Calculated properties

formula  space group  case  theory  calculated bandgap [eV]
Li2 Mo1 Se4  Fd3̄m, no. 227  -  DFT-HSE06  1.0
Ag1 Sb1 Sn2  R3̄m, no. 166  -  DFT-PBEsol  0.0
C₁₂H₈O₂S  C2/c, no. 15  at p = 1 GPa  HSE06+D3  3.7
As2 B1 Ga1  Cm, no. 8  -  DFT-PBEsol  0.2